With r2SCAN, we obtain for Ge on Ga's site at the As core of the 30° Shockley partial in GaAs in F-43m (Burgers vector 1/6⟨112⟩, line along ⟨110⟩, glide plane (111), core structure: glide set, with its core atoms paired along the line, one defect per 16.0 Å of line) a d_NN(Ge) at the dislocation core, q = +1 of 2.41 Å, a Löwdin atomic charge of Ge at the dislocation core (defect charge state +1) of 0.25 e, a distance r from the core center, most stable site, charge state +1 of 6.7 Å and an excess Voronoi cell volume in the defect-free core at its preferred segregation site (charge state +1) of -2.8 %.
With r2SCAN, we obtain for germanium on the aluminum sublattice at the Al-core 30° Shockley partial dislocation in aluminum antimonide AlSb in F-43m (Burgers vector 1/6⟨112⟩, line along ⟨110⟩, glide plane (111), core structure: glide set, with its core atoms paired along the line, one defect per 17.5 Å of line) a distance between germanium and its closest atom in the bulk, charge +1 of 2.68 Å and a Löwdin charge of Ge in the bulk, charge state +1 of -0.04 e.
Calculations on germanium interstitial in amorphous Si2N2O (charge state 0, averaged over the lowest-energy site in each cell) with r2SCAN (remark: this method missed its lab check; a learned potential made the glass; the guest binds to a flaw of the glass in some cells) yield a shortest interatomic distance from Ge of 1.83 Å.
With r2SCAN, we obtain for an extra Ge atom in organosilicate glass (SiCOH) whose bridges are one-quarter CH2 (charge state +1, averaged over the lowest-energy site in each cell) (remark: this method missed its lab check; the glass is a bond-switching model) a shortest interatomic distance from Ge of 2.13 Å.